First-principles data

PBEsol run on MgCo2P2 [I4/mmm] finished: ΔEf = -0.71 eV/atom
LDA run on Cs3ReO4 [I-42m] finished: ΔEf = -1.90 eV/atom